low-density a-InGaZnO4 (ρ = 5.24 g/cm³), In atom (bonded to 5 O at 2.05 to 2.38 Å), no defects, quench #2; LAK on r²SCAN geometries (remark: such values missed their lab check, which had only other elements; a learned potential made the glass); quadrupole coupling C_Q of ¹¹⁵In: -225 MHz